free-standing (111) slab of polar orthorhombic (Pca21) ZrO$_{2}$ with 5 cation layers, polar axis: c, adsorbed H$_{2}$O: 6 per face, cell area: 46 Å²
functional: r²SCAN+rVV10
remark: the same calculation in HSE06 missed its lab check; some molecules are loosely bound and turn easily; sensitive to the arrangement of H; the k-mesh can miss a band edge
bulk-referenced IP on the positive side of the polarization: 5.07 eV
IP (bulk VBM, P⁻ surface): 7.82 eV

vacuum-separated Hf$_{0.5}$Zr$_{0.5}$O$_{2}$ (100) slab containing 6 cation layers and constructed from the monoclinic structure (space group P21/c), 27 Å² in-plane cell with alternate Hf and Zr layers, 1 O removed and 1 NH substituted at each of the two surfaces
functional: one-shot HSE06 on r²SCAN+rVV10 orbitals and geometries
remark: this method missed its lab check; sensitive to the arrangement of H; the k-mesh can miss a band edge
ionisation potential from the bulk valence band maximum averaged over the two faces: 7.08 eV

a free-standing (001) film of 2 cation layers cut from monoclinic (P21/c) HfO2, bare
functional: one-shot HSE06 on r²SCAN+rVV10 orbitals and geometries
remark: not checked against measurements; it may have no barrier to the lower form; only metastable; the k-mesh can miss a band edge
ionization energy of the surface with the higher vacuum level: 7.99 eV
E$_{vac}$ − E$_{VBM}$ at the surface with the lower E$_{vac}$: 7.97 eV
E$_{EA}$ on the high-vacuum-level side of the film: 2.99 eV
electron affinity of the surface with the lower vacuum level: 2.97 eV
calculated energy gap (counting any surface states): 5.00 eV